First-principles data

film of SrCl2(111) on InAs(110) | r2SCAN+rVV10 | work of separation: 0.380 J/m² | shortest distance across: 2.59 Å | interface dipole: -0.291 eV
rhombohedral Al2O3(0001)/Cr2O3(0001) | r2SCAN+rVV10 with HSE06 band edges | valence offset (film less substrate): -1.59 eV | conduction offset (film less substrate): 2.06 eV
film of LaPt2(110) on BeTe(110) | r2SCAN+rVV10 (remark: this method failed a lab check: work of separation) | work of separation: 1.60 J/m²
film of RbF(100) on Pb2ZrTiO6(110) [perovskite (100)] | r2SCAN+rVV10 | work of separation: 1.69 J/m² | shortest distance across: 2.09 Å | interface dipole: -1.89 eV
orthorhombic Ba2CuO3 [Immm] | r2SCAN+U | magnetic moment: 0.00 μB per atom
Fm-3m Ag(111) on P42/mnm ZnF2(100), fit 2 | r2SCAN+rVV10 with HSE06 band edges (remark: this method failed a lab check: a barrier's change between two metals on one substrate) | electron barrier: 0.802 eV | hole barrier: 5.35 eV
cubic Ti6Ga2N [Fm-3m] | r2SCAN meta-GGA | volume: 14.8 Å³ per atom
ScZr5Al2 [P4/mmm] | r2SCAN meta-GGA (remark: the magnetic order is undecided) | largest atomic moment: 0.18 μB | magnetisation: 0.04 T | size of the spin polarisation at Fermi level: 9 %
Sr(001) in contact with La2O3(0001) | r2SCAN+rVV10 (remark: this method failed a lab check: a work of adhesion's change between two substrates) | work of separation: 0.640 J/m² | work of adhesion (at most twice the metal's surface energy): 0.645 J/m² | contact angle: 57.3 degrees
Gd5Si3 on Si(111) | r2SCAN meta-GGA | interface energy: 0.133 J/m²
film of Sc5Si3(10-10) on SnO2(100) | r2SCAN+rVV10 | shortest distance across: 1.92 Å | interface dipole: -2.87 eV
EuSi2 on Si(001) | r2SCAN meta-GGA | interface energy: 1.22 J/m²
orthorhombic ZrGe3 [Cmcm] | r2SCAN meta-GGA | magnetic moment: 0.00 μB per atom
Ru on InAs(110) | r2SCAN with HSE06 band edges (remark: this method failed a lab check: a barrier's change between two contacts on one III–V crystal; this method failed a lab check: a barrier's change between two nitrides or other such compounds on Si or Ge) | electron barrier: -0.631 eV | hole barrier: 0.881 eV
Cd3Zn13O2S14 [P-4m2] | HSE06 hybrid DFT | theoretical band gap: 1.45 eV
film of Nb3Al2C(110) on tetragonal BaTiO3(110) | r2SCAN+rVV10 (remark: this method failed a lab check: work of separation) | work of separation: 1.74 J/m²